Calculations on CsTlSn2Se6 (space group P1) with HSE06 with spin-orbit coupling yield an αR (CBM, HSE06) of 0.07 eV Å, a proportion of conduction band edge spin polarization along one axis, HSE06 hybrid functional of 58 %, a HSE06-calculated overall uniaxial share of spin polarisation at the conduction band edge of 58 %, a valley splitting Δv of the valence band edge at the HSE06 level of 0.000 meV and a direct–fundamental bandgap difference ΔEg in HSE06 with SOC of 0.00 eV.
Calculations on ZnMn2F6 (space group C2/m) with r2SCAN yield a mass per unit volume of 4.25 g/cm^3, a ΔE vs. competing phases of 5 meV atom⁻¹ and a cohesive energy of 4.25 eV per atom.
With r2SCAN, we obtain for RhHf2 (space group I4/mcm) a mass per unit volume of 13.09 g/cm^3, a ΔE vs. competing phases of 47 meV atom⁻¹, a cohesive energy of 6.65 eV per atom and a density of states at the Fermi energy of 1.12 per eV per atom.
With r²SCAN+U, we obtain for Li2V2O9S (space group Fmm2) (non-spin-polarized) a calculated energy band gap of 1.81 eV.
Calculations on PdEuGe (space group P21/c) with r2SCAN yield a net spin moment of 2.32 Bohr magnetons per atom.
Calculations on AgCuCs2C4 (space group I4/mmm) with HSE06 yield a calculated energy band gap of 3.07 eV.
With r²SCAN+rVV10, we obtain for RuThSe3 (space group Pnma) a bulk modulus of 100 GPa.
Calculations on BP4S3Br3 (space group P21/m) with r²SCAN+D4 yield a ΔHf of -0.32 eV per atom.
Calculations on CsBePO4 (caesium beryllium phosphate) (space group Pnma) with r2SCAN yield a mass per unit volume of 3.96 g/cm^3, a ΔE vs. competing phases of -85 meV atom⁻¹ and a cohesive energy of 5.44 eV per atom.
Calculations on Os6HfGd2 (space group R-3m) with r2SCAN yield a net spin moment of 1.51 Bohr magnetons per atom.
With r²SCAN+D3, we obtain for GdSeI (space group Pmmn) a maximum on-site magnetic moment of 6.99 Bohr magnetons, a μ_0M_s of 0.00 T and an energetic preference for ferromagnetism over the lowest-lying alternative ordering of -4 meV per magnetic atom.
Calculations on Zn2SrP2 (space group Pnma) with r2SCAN yield a mass per unit volume of 4.66 g/cm^3, a ΔE vs. competing phases of 22 meV atom⁻¹ and a cohesive energy of 3.12 eV per atom.